CoOsBaO₆ in P312, #149, (112̄0) facet, t_film = 10.2 Å by r²SCAN+rVV10 => valence band maximum below the vacuum level 5.9 eV
Ga₂GeS in I4̄2d, #122, (110) facet, t_film = 11.9 Å by PBEsol+D3 => valence band maximum below the vacuum level 4.8 eV
GaInNAs in Cm, #8, (010) facet, t_film = 5.5 Å by HSE12s (remark: doubtful: this k-mesh is coarse for a metal) => valence band maximum below the vacuum level 5.2 eV
Ga6PAs5 in Cm, (010) surface, 6.0 Å film by PBEsol => valence band maximum below the vacuum level 5.1 eV
SnTa₂O₆ in C2/m, #12, (110) facet, t_film = 10.6 Å by PBEsol => valence band maximum below the vacuum level 7.1 eV
Mo₂STe₃ in Pmn2₁, #31, 2D sheet, 1L nanosheet by r²SCAN+rVV10 (remark: doubtful) => valence band maximum below the vacuum level 4.9 eV
CoCaF₄ in I4₁/a, #88, (001) facet, t_film = 8.2 Å by HSEsol => valence band maximum below the vacuum level 7.4 eV
RbTlI2 in R-3m, (10-10) surface, 8.7 Å film by N12-SX => valence band maximum below the vacuum level 5.4 eV
Mg₂SeTe in R3̄m, #166, (112̄0) facet, t_film = 8.0 Å by HISS => valence band maximum below the vacuum level 5.7 eV
Sn₃S₄Se₂ in C2/m, #12, 2D sheet, 1L nanosheet by r²SCAN+D3(BJ) => valence band maximum below the vacuum level 6.5 eV
MoW₂S₄Te₂ in Cm, #8, 2D sheet, 2 layers thick by HSE06+D3 (remark: doubtful) => valence band maximum below the vacuum level 4.0 eV
Na2LiCoH6 in P-3m1, (11-20) surface, 10.0 Å film by LDA => valence band maximum below the vacuum level 4.1 eV
Cd2HgTe3 in Pmn21, (100) surface, 6.9 Å film by PBEsol => valence band maximum below the vacuum level 5.1 eV
Ga₆P₂As₃Sb in Cm, #8, (010) facet, t_film = 6.0 Å by HSE06 => valence band maximum below the vacuum level 5.6 eV
NbCaO₄ in P1̄, #2, (110) facet, t_film = 11.2 Å by r²SCAN => valence band maximum below the vacuum level 6.2 eV
Cs2LiIrBr6 in P-3m1, (11-20) surface, 11.2 Å film by PBEsol => valence band maximum below the vacuum level 5.1 eV
ZnBeS₂ in Cm, #8, (010) facet, t_film = 5.4 Å by HSE06 => valence band maximum below the vacuum level 6.9 eV
Ra2TeF2 in I4/mmm, (100) surface, 8.9 Å film by HSE06 => valence band maximum below the vacuum level 2.7 eV
InGeI₃ in Cmcm, #63, (110) facet, t_film = 8.3 Å by LDA => valence band maximum below the vacuum level 5.9 eV
Ga₅InTe₃Se₃, neutral Se-on-Te antisite defect (site 1 of 3) in a sheet, 36-atom host supercell by HSE06 => valence band maximum below the vacuum level 5.8 eV
PbLi₂Na₂Sb₂ in R3̄m, #166, (101̄1) facet, t_film = 8.4 Å by MS2 => valence band maximum below the vacuum level 3.8 eV
HgRbSbSe₃ in P2₁/c, #14, (001) facet, t_film = 8.4 Å by r²SCAN => valence band maximum below the vacuum level 4.6 eV
SnCdO₃ in P2₁/m, #11, (010) facet, t_film = 11.4 Å by SG4 => valence band maximum below the vacuum level 5.6 eV
Sc₄S₅Se in C2/m, #12, (010) facet, t_film = 7.4 Å by HSE06 => valence band maximum below the vacuum level 6.7 eV